{"formula": "Pd2Ir", "sg": "I4/mmm", "case": "at 12 GPa", "xc": "WC", "electronic density of states near the Fermi level (within about 0.2 eV) [states/eV per atom]": 1.686, "Fermi-surface average of vF [10⁵ m/s]": 3.373}
{"formula": "Ir2ZnGe", "sg": "Fm-3m", "xc": "PBEsol+SOC", "electronic density of states near the Fermi level (within about 0.2 eV) [states/eV per atom]": 0.397}
{"formula": "delafossite CoPtO2", "case": "+1.12% shear strain between [1-100] and [0001]", "xc": "SOGGA11", "electronic density of states near the Fermi level (within about 0.2 eV) [states/eV per atom]": 0.175, "Fermi-surface average of vF [10⁵ m/s]": 6.296, "E_strained − E_unstrained [meV per atom]": 0.305, "shearing stress [GPa]": 0.834}
{"formula": "Sn", "sg": "P63/mmc", "xc": "DFT (PBEsol)", "electronic density of states near the Fermi level (within about 0.2 eV) [states/eV per atom]": 0.050, "Hill-averaged shear modulus GH [GPa]": 22.40, "aggregate Young's modulus Y (VRH) [GPa]": 57.11, "elastic tensor component C11 [GPa]": 74.66, "elastic tensor component C12 [GPa]": 29.59, "elastic tensor component C13 [GPa]": 22.26, "experiment": "Sn (tetragonal, I41/amd): shear modulus = 20.4 GPa (polycrystal); Sn (β, I41/amd): Young's modulus = 50 GPa (298 K)"}
{"formula": "Ni2CoSe4", "sg": "C2/m", "case": "+0.5% biaxial strain in the (010) plane", "xc": "DFT (PBEsol)", "electronic density of states near the Fermi level (within about 0.2 eV) [states/eV per atom]": 0.637, "E_strained − E_unstrained [meV per atom]": 0.367, "mean in-plane stress σ∥ (positive = tensile) [GPa]": 0.820}
{"formula": "ordered NdIn0.5Ga0.5", "sg": "P4/mmm", "case": "on the lattice of La2InGa", "xc": "PBEsol+SOC", "remark": "doubtful", "electronic density of states near the Fermi level (within about 0.2 eV) [states/eV per atom]": 2.831}
{"formula": "CuCoTa2", "sg": "I4/mmm", "xc": "LDA (VWN)", "electronic density of states near the Fermi level (within about 0.2 eV) [states/eV per atom]": 0.864}
{"formula": "Eu4Sb2O", "sg": "I4/mmm", "case": "+2.4% biaxial strain in the (001) plane", "xc": "PBEsol+SOC", "remark": "doubtful: the average over energy may be far from the value at the Fermi level itself, and can even change the other way", "electronic density of states near the Fermi level (within about 0.2 eV) [states/eV per atom]": 1.640}
{"formula": "Al5RuCuCo2Pt", "sg": "Cm", "case": "+3% uniaxial strain along [010], other dimensions held", "xc": "DFT (PBEsol)", "electronic density of states near the Fermi level (within about 0.2 eV) [states/eV per atom]": 0.637, "E_strained − E_unstrained [meV per atom]": 10.04, "uniaxial tensile stress (negative in compression) [GPa]": 7.636}
{"formula": "Ni2PtCoSi5", "sg": "Imm2", "xc": "DFT (PBEsol)", "electronic density of states near the Fermi level (within about 0.2 eV) [states/eV per atom]": 0.392}
{"formula": "Sc3HfN4", "sg": "Cmmm", "xc": "DFT (r2SCAN)", "electronic density of states near the Fermi level (within about 0.2 eV) [states/eV per atom]": 0.138}
{"formula": "PtNb2", "sg": "P4/nmm", "xc": "optPBE-vdW", "electronic density of states near the Fermi level (within about 0.2 eV) [states/eV per atom]": 0.858}
{"formula": "Ga6Au3Pd", "sg": "P3m1", "case": "at 12 GPa", "xc": "DFT (LDA)", "electronic density of states near the Fermi level (within about 0.2 eV) [states/eV per atom]": 0.279}
{"formula": "BaCa2Ag2Ga2", "sg": "R-3m", "xc": "LDA+SOC", "electronic density of states near the Fermi level (within about 0.2 eV) [states/eV per atom]": 0.836}
{"formula": "SnY2C", "sg": "P63/mmc", "xc": "DFT (r2SCAN)", "electronic density of states near the Fermi level (within about 0.2 eV) [states/eV per atom]": 0.302}
{"formula": "Al4Ir2Co", "sg": "C2/m", "xc": "DFT (PBEsol)", "electronic density of states near the Fermi level (within about 0.2 eV) [states/eV per atom]": 0.679}